DFT results

Au(111) with 3.4 Cl per nm² on its terrace, etch step *AuCl + *Cl → AuCl2(g) (the Au is an adatom, and takes Cl from the terrace), 1.16 nm² cell by RPBE//r2SCAN+rVV10 (remark: not checked against measurements) -> ΔE_rxn (to adsorbed products) -0.77 eV, E_rxn to the adsorbed product (lowest-energy configuration found) -0.78 eV
splitting of chemisorbed CH3C(CH)OH into adsorbed CH3C(CH)O and a hydrogen adatom on Si-terminated NiSi2(111) by optB88-vdW//rev-vdW-DF2 (remark: not checked against measurements) -> reaction energy relative to isolated adsorbed species, without coadsorbate interactions -0.76 eV
reaction Ti(CH3CH(CH3)O)2(NH)* → Ti(CH3CH(CH3)O)2* + NH* on N/Ti-terminated TiN(100) by rev-vdW-DF2 (remark: this method puts whole depositions too far uphill) -> reaction energy relative to isolated adsorbed species, without coadsorbate interactions 1.79 eV
reaction Ir(CH2CHCHCH2)(Cp)* → Ir(CH2CHCCH2)(Cp)* + H* on Ir(211) by optB88-vdW//rev-vdW-DF2 (remark: this method puts whole depositions too far uphill) -> reaction energy relative to isolated adsorbed species, without coadsorbate interactions -1.24 eV
amorphous HfO2 with 6.7 OH/nm², reaction [C4H10O3P]H* + MoCl5 → [C4H10O3P]MoCl4* + HCl at a full inhibitor layer of butylphosphonic acid (bound by BuPO3H2 + OH* → PC4H10O3* + H2O; 3.3 per nm²), A = 1.19 nm² per cell by rev-vdW-DF2//r2SCAN+rVV10 (remark: not checked against measurements; one patch of a glass that a learned potential made; the separated products may be too high) -> reaction energy from the separated reactants to the separated products 0.65 eV
elementary step CH3CCHC* → CH3C* + CHC* on NiSi(111) with mixed Ni/Si termination by rev-vdW-DF2 (remark: not checked against measurements) -> reaction energy relative to isolated adsorbed species, without coadsorbate interactions 0.75 eV
the reaction Cu(cyclo[CCH2CH2CHCHCH2CH2CH])(hfac)* → Cu(hfac)* + cyclo[CCH2CH2CHCHCH2CH2CH]* on Al-terminated θ-CuAl2(001), hfac: hexafluoroacetylacetonate by optB88-vdW//rev-vdW-DF2 (remark: this method puts whole depositions too far uphill; the surface itself rearranges) -> reaction energy relative to isolated adsorbed species, without coadsorbate interactions -0.49 eV
CH2CH* + O* -> CH2C* + OH* on Co (0001) by rev-vdW-DF2 (remark: not checked against measurements) -> reaction energy relative to isolated adsorbed species, without coadsorbate interactions 0.00 eV
*CNH2 → *NH2 + *C on C49-TiSi2(021) (Si-terminated, cell axes a < c < b) by r2SCAN+rVV10//rev-vdW-DF2 (remark: not checked against measurements) -> reaction energy relative to isolated adsorbed species, without coadsorbate interactions -1.73 eV
model native oxide of Cu: Cu2O(100), bridging OH coverage 5.6 per nm², reaction RuCpEt(CO)2 → Ru(C5H5)Et(CO)* + CO (RuCpEt(CO)2 = dicarbonyl(cyclopentadienyl)(ethyl)ruthenium), A = 1.43 nm² per cell by HSE06-D3(BJ)//r2SCAN+rVV10 (remark: not checked against measurements) -> reaction energy from the separated reactants to the adsorbed products 0.32 eV, reaction energy from the separated reactants to the separated products 0.68 eV, product desorption energy 0.36 eV
NH2/OH/NH-terminated amorphous Si2N2O (1.7, 3.4 and 3.4 groups/nm², respectively), reaction O-H* + B2H6 → O-BH2* + BH3* + H2 (with further changes of bonds), A = 1.18 nm² per cell by r2SCAN+rVV10 (remark: not checked against measurements; its edge-sharing tetrahedra may be unusually reactive; one patch of a glass that a learned potential made; other bonds change too; the gaseous product is hardly bound there; the slab has a lower form) -> reaction energy from the separated reactants to the adsorbed products -0.19 eV
the reaction Co(Cp)* + H* → Co* + CpH* on Si-terminated CoSi2(111) by RPBE//rev-vdW-DF2 (remark: this method puts whole depositions too far uphill) -> reaction energy relative to isolated adsorbed species, without coadsorbate interactions 1.22 eV